DFT results

We ran BEEF-vdW on Li₃LaNb₄O₁₂ (Im-3, cubic) and found that its average DOS within approximately ±0.4 eV of the Fermi level is 0.207 states/eV per atom.
We ran DFT (PBEsol) on ScHfRhZn (P4mm, tetragonal) and found that its average DOS within approximately ±0.4 eV of the Fermi level is 0.699 states/eV per atom.